DFT results

Crystal  Symmetry  Functional  net spin moment [μB per atom]
CsMgNpTe3  Cmcm  r²SCAN+rVV10  0.67